compound & space group & system & theory & remark & result \\
\hline
(0001)-oriented 2H-germanium surface & - & d$_{slab}$ = 13.2 Å, hydrogen termination & rSCAN & - & surface energy relative to the bulk and H2 molecules 0.269 J/m² \\
Ga$_2$Cu & - & thin (110)-oriented layer, thickness ≈ 10 Å, Co substituted for the outermost Ga & LDA & - & calculated band gap 0.0 eV \\
MnFeCo & I4mm & - & PBEsol & - & net moment 2.0 μB/atom \\
BiSbSeTe$_2$ & P2/m & free-standing 2D crystal, 2L & HSE06 & - & calculated band gap 0.8 eV \\
bismuth(III) bromide (BiBr$_3$) & C2/m & - & PBE+D3(BJ) & - & shear modulus (Hill average) 5.30 GPa; Young's modulus (Hill average) 13.64 GPa; Poisson's ratio (Hill average) 0.287 \\
SnBiSbTe$_4$ & R3m & free-standing 2D crystal, 1-layer & rVV10 & doubtful & electron affinity 4.5 eV \\
spherocobaltite (cobaltous carbonate) & - & Fe dopant on a Co site (Fe$_{Co}$), substitution level 1/8 & PBE & - & lattice constant a 4.692 Å; lattice constant c 15.05 Å; mean distance from the doped site to its 6 nearest neighbours 2.122 Å; change in volume per atom 0.364 % \\
LaAl$_2$Pb$_2$ & P-3m1 & - & SevenNet-0 (machine-learned potential) & - & bulk modulus 43 GPa \\
TiTaSi$_4$ & F222 & Ga dopant on a Si site (Ga$_{Si}$) (14-fold site), substitution level 1/24 & r²SCAN & - & substitution energy 0.3 eV \\
rock-salt ScN & Fm-3m & (001) surface, 6.8 Å film & LDA & doubtful: it includes the strain energy of another functional's geometry & surface energy 1.6 J/m2 \\
Hg$_2$SSe & P3m1 & neutral O in an interstitial position (O$_{i}$), (0001)-oriented, in-plane biaxial strain of -0.75%, supercell size 36 atoms & PBE & - & largest shift of a host atom 0.744 Å \\
MgZnGe$_2$O$_6$ & R3 & H dopant on an O site (H$_{O}$) (3-fold site), substitution level 1/24 & r²SCAN & - & substitution energy 6.1 eV \\
GeBi$_2$Te$_4$ & R3m & free-standing 2D crystal, 1-layer & LDA & doubtful & electron affinity 4.5 eV \\
IrNiSi$_2$ & Pmc2$_1$ & - & PBE & - & lattice constant a 3.300 Å; lattice constant b 5.979 Å; lattice constant c 5.432 Å; density 9.517 g/cm³; mean distance to the nearest neighbour 2.345 Å; shortest distance between two atoms 2.320 Å \\
Hf$_3$Zr$_2$Se$_{10}$ & P-3m1 & Sb dopant on a Se site (Sb$_{Se}$) (site 1 of 5), substitution level 1/30 & r2SCAN+D3(BJ) & - & lattice constant a 3.766 Å; lattice constant c 30.86 Å; mean distance from the doped site to its 3 nearest neighbours 2.875 Å; change in volume per atom -0.261 % \\
MnZn & Pm-3m & (110) surface, 6.2 Å film & PBEsol & - & net moment 1.7 μB/atom \\